Calculated properties

1. Zn4SeS3 (space group P-43m), Ta on Zn's site, an ordered alloy: HSE06 hybrid DFT nearest-neighbour Ta–S distance, charge state -1 2.43 Å, Ta off-site displacement, q = -1 0.37 Å